{"compound": "Si(100)-(2×1) slab fully F-capped at the dimers, one F per dimer atom", "system": "etch step F2(g) → F (on a further Si and a further Si) + F (on a further Si), with the surface's Si-Si parted (the first reaction of F2 near the Si-Si back bond of (*Si)SiF3; once the site has reacted with 2 F2; Ge in place of one of the site's Si neighbours), 1.18 nm² surface cell", "method": "transition-state theory on HSE06-D3(BJ)//r²SCAN+rVV10", "remark": "r2SCAN+rVV10 missed its lab check on barriers; another bond may react more easily; the saddle may be that of another motion", "log10 of the rate in s⁻¹ at which a free site reacts over the barrier with the gas at 1 Torr, 25 °C": 1.8, "log10 of the rate in s⁻¹ at which a free site reacts over the barrier with the gas at 1 Torr, 250 °C": 2.4, "log10 of the rate in s⁻¹ at which a free site reacts over the barrier with the gas at 1 Torr, 600 °C": 2.8}
{"compound": "(101) surface of α-cristobalite SiO2 with a single-silanol density of 4.9 nm⁻²", "system": "etch step (*O)3SiH + H2O(g) → (*O)3Si(OH) + H2(g) (H2O replacing H), 1.63 nm² surface cell", "method": "transition-state theory on HSE06-D3(BJ)//r²SCAN+rVV10 with a ωB97M-V cluster correction", "remark": "r2SCAN+rVV10 missed its lab check on barriers", "log base 10 of the number of barrier crossings per second per open site from the gas at 250 °C and 1 Torr": -10.3, "log base 10 of the number of barrier crossings per second per open site from the gas at 600 °C and 1 Torr": -5.4, "decadic logarithm of the barrier-crossing rate constant in s⁻¹ from the adsorbed state at 25 °C": -19.7, "decadic logarithm of the barrier-crossing rate constant in s⁻¹ from the adsorbed state at 250 °C": -6.0, "decadic logarithm of the barrier-crossing rate constant in s⁻¹ from the adsorbed state at 600 °C": 1.3}
{"compound": "Si(001) surface with a 2×1 surface unit cell and Cl termination", "system": "reaction SiCl2(g) + Cl* → SiCl3* (insertion in a surface bond) at a surface Ge atom next to Si, 2.36 nm² surface cell", "method": "transition-state theory on RPBE//r²SCAN+rVV10", "remark": "not checked against measurements", "decadic logarithm of the rate per available site in 1/s, from the gas phase over the barrier, at 1 Torr and 400 °C": -5.5, "decadic logarithm of the rate per available site in 1/s, from the gas phase over the barrier, at 1 Torr and 600 °C": -3.9, "decadic logarithm of the rate per available site in 1/s, from the gas phase over the barrier, at 1 Torr and 800 °C": -2.9, "decadic logarithm of the rate per available site in 1/s, from the gas phase over the barrier, at 1 Torr and 1000 °C": -2.1}
{"compound": "Ge(110):H", "system": "reaction SnCl2(g) + H* → SnHCl2* (insertion in a surface bond) at a surface Ge atom, 1.36 nm² surface cell", "method": "transition-state theory on HSE06-D3(BJ)//r²SCAN+rVV10 with a CCSD(T) cluster correction", "remark": "not checked against measurements", "decadic logarithm of the rate per available site in 1/s, from the gas phase over the barrier, at 1 Torr and 300 °C": -7.1, "decadic logarithm of the rate per available site in 1/s, from the gas phase over the barrier, at 1 Torr and 400 °C": -5.8, "decadic logarithm of the rate per available site in 1/s, from the gas phase over the barrier, at 1 Torr and 500 °C": -4.8, "log k (base 10, s⁻¹) referenced to the adsorbed state, T = 300 °C": -1.1, "log k (base 10, s⁻¹) referenced to the adsorbed state, T = 400 °C": 0.9, "log k (base 10, s⁻¹) referenced to the adsorbed state, T = 500 °C": 2.5}
{"compound": "Si3N4(0001) (beta phase) with surface concentrations of 6.0 × 10¹⁴ F/cm² and 6.0 × 10¹⁴ NH/cm²", "system": "etch step (*N)SiF3 + CHF3(g) → *N(CHF2) + SiF4(g) (CHF3 breaking the last Si-N back bond; once the site has reacted with 2 HF), 1.50 nm² surface cell", "method": "transition-state theory on r²SCAN+rVV10", "remark": "this method missed its lab check on barriers; a lower path may exist", "log10 of the rate in s⁻¹ at which a free site reacts over the barrier with the gas at 1 Torr, 25 °C": -47.6, "log10 of the rate in s⁻¹ at which a free site reacts over the barrier with the gas at 1 Torr, 250 °C": -26.9, "log10 of the rate in s⁻¹ at which a free site reacts over the barrier with the gas at 1 Torr, 600 °C": -15.6, "common logarithm of the elementary-step rate constant in s⁻¹ at 25 °C, referenced to the adsorbed state": -42.9, "common logarithm of the elementary-step rate constant in s⁻¹ at 250 °C, referenced to the adsorbed state": -19.8, "common logarithm of the elementary-step rate constant in s⁻¹ at 600 °C, referenced to the adsorbed state": -7.5}